r2SCAN+U+rVV10 run on Rb2NaMnCl6 (space group I4/mmm, no. 139) finished: theoretical smallest valence-to-conduction band separation at the same k-point = 0.53 eV
hybrid DFT (HSE06) run on Mg2SBr2 (space group R-3m, no. 166) finished: theoretical smallest valence-to-conduction band separation at the same k-point = 5.26 eV